DFT results

single Ge-for-Ti substitution 1.8 Å under the terminating Si plane of C54 TiSi₂(111), indexed with a < b < c, Ge off-site after relaxation | r²SCAN+rVV10 on rescaled rev-vdW-DF2 geometries (remark: the same calculation in rev-vdW-DF2 missed its lab check on pure metals; the clean surface is partly reconstructed) | substitution energy E_sub (Ge on the Ti site, elemental solid reference states) 3.35 eV | seg. energy (ref. like site at depth 4.7 Å, negative favors this site) -1.37 eV
MgF₂(110) surface, ligand transfer F* + Si(CH3)4 → CH3* + SiF(CH3)3, which hands CH3 to a top Mg atom (originally bonded to 5 F), surface unit cell of 1.58 nm² | HSE06-D3(BJ)//r²SCAN+rVV10 (remark: r2SCAN+rVV10 missed its lab check on barriers) | E_a from the adsorbed state 2.58 eV | energy of the TS referenced to the separated reactants 1.60 eV | reverse activation barrier relative to the adsorbed products 0.74 eV | largest cumulative energy rise from any state to a later one on the reaction and desorption pathway 2.58 eV
BHOH on W(110) | rev-vdW-DF2 | net QTAIM charge on the adsorbate -0.51 e | adsorption-induced work function change at a coverage of one adsorbate per 1.14 nm² -0.02 eV | ω_max of the adsorbate (harmonic) 3661 cm^-1
initially clean Mo(110) after adsorption of 10.7 Br atoms per nm², reaction HBr(g) → Br(surface) + 1/2 H2(g), surface unit cell of 0.84 nm² | RPBE//r²SCAN+rVV10 (remark: r2SCAN+rVV10 missed its lab check) | ΔE_r averaged over coverage from 0 to this value -0.90 eV
gaseous NbI, name: niobium monoiodide | ωB97M-V without VV10//ωB97X-D3(BJ) (remark: not checked against measurements) | mean static electronic polarisability 16.4 Å³
the reaction Al(Me-amd)(CH3)2* → Al(CH3)2* + Me-amd* on Rh(111), Me-amd: N,N'-dimethylacetamidinate | rev-vdW-DF2 (remark: this method puts whole depositions too far uphill) | ΔE of reaction with adsorbates at infinite separation 0.09 eV
dissociation of adsorbed CH₃CH₂CH₂CH₂ into adsorbed CH₃CH₂CH₂CH and H on the Al/Ir-terminated IrAl(110) surface | harmonic transition-state theory on RPBE//rev-vdW-DF2 | 200 °C forward rate constant, log10(k/s⁻¹) 9.3 | 300 °C forward rate constant, log10(k/s⁻¹) 10.1 | 400 °C forward rate constant, log10(k/s⁻¹) 10.6 | log10 of the reverse rate constant in s⁻¹ at 300 °C, per site at unit coverages 8.7
amorphous SiOₓ (x = 1.5) containing one interstitial Al atom, E_F at midgap | DD-PBE0 on r²SCAN geometries (remark: not checked against measurements; the glass is a bond-switching model; no lower charge was tried) | charge state with the lowest formation energy 0.00 e
SiO2 on Si0.75Ge0.25(110) strained to Si, O atom (bonded to 2 Si at 1.62 Å with an angle of 147°; 1.6 Å from the defect's centre; 1.9 Å into the amorphous SiO2 from the interface) at a Si dangling bond (backed by two O and one Si) (charge 0; spin moment 1 μB; 1.4 Å into the amorphous SiO2 from the interface) in a stack | HSE06 ΔSCF (remark: atoms' shifts narrowly missed their lab check; one small model of the interface; the mean of any spin-split line) | O 1s CLS vs. the same atom with the defect absent -0.09 eV
amorphous In-Zn-O with In:Zn = 5:1, O atom (neighbours In at 2.15 Å (which has 5 O), In at 2.19 Å (5 O), In at 2.23 Å (5 O), In at 2.62 Å (5 O); 1.94 Å from the defect) at an O vacancy (charge 0; the missing O was bonded to 4 In; nearest metals In at 2.0 Å, In at 2.1 Å, In at 2.3 Å, In at 2.4 Å and In at 3.5 Å) | HSE06 on r²SCAN geometries (remark: such values missed their lab check; a learned potential made the glass; it may ionize in a larger cell) | ¹⁷O C_Q -4.40 MHz | quadrupolar asymmetry parameter η_Q 0.80
breakup of the free negative ion SnClI⁻ into SnI and Cl⁻ fragments | ωB97M-V//ωB97X-D3(BJ) (remark: not checked against measurements) | dissociation energy D_0 2.01 eV
B/Ru(0001), 1.7 × 10¹⁴ B atoms/cm², lowest-energy position | BEEF-vdW on rescaled rev-vdW-DF2 geometries (remark: the same calculation in rev-vdW-DF2 missed its lab check on pure metals) | E_ads(B) vs. BH₃(g) − 3/2 H₂(g) (exothermic if < 0) -0.87 eV